Formula & Case & Functional & Remark & In 3d5/2 core ionization energy (relative to the vacuum level of the surface with no adsorbate, calibrated using one experimental peak) [eV] \\
\hline
bare InP(110) & surface In atom (bonded to 3 P, and to In of the adsorbate; level with the adsorbate-free surface's top heavy atom) beside reacted InMe3 (split into C2H6In (on In and P) and CH3 (on P)), coverage 0.68 per nm² & HSE06 ΔSCF on r²SCAN+rVV10 geometries & its lab check passed, but had no case like this; its calibration, in a metal, may not carry over; other products may be lower & 448.64 \\
bare InAs(110) & surface In atom (bonded to 3 As, and to C of the adsorbate; 0.1 Å below the adsorbate-free surface's top heavy atom) beside the adsorbed product of the step AlMe3 → AlMe2* + Me*, coverage 0.64 per nm² & PBEsol ΔSCF on r²SCAN+rVV10 geometries & its lab check passed, but had no case like this; its calibration, in a metal, may not carry over; the product may have lower forms & 448.69 \\